- Cs2AuInH6 (Cm): rMS-RPBEl (remark: doubtful: it includes the strain energy of another functional's geometry) ΔE_f -0.06 eV per atom
- Zr₂HfSe₃Te₃ (Cm, monoclinic): PET-OMat-S (machine-learned potential) (remark: doubtful: it includes the strain energy of another functional's geometry) ΔE_f -1.10 eV per atom
- Al₄AgMg (C2/m, monoclinic): HSE06 hybrid DFT ΔE_f 0.01 eV per atom
- Zn₂NaCsP₂ (P4mm, tetragonal): DFT-LDA ΔE_f -0.41 eV per atom
- MgNaAs (F4̄3m, cubic): AM05 ΔE_f -0.49 eV per atom
- In2GaAl3Sb6 (P-4m2): DFT (PBEsol) ΔE_f -0.09 eV per atom
- CuIrY₂C (P4/mmm, tetragonal): DFT (PBEsol) ΔE_f -0.46 eV per atom
- Sn₂ZrHfS₈ (Cm, monoclinic): PET-OMat-S+D3(BJ) (machine-learned potential) ΔE_f -1.12 eV per atom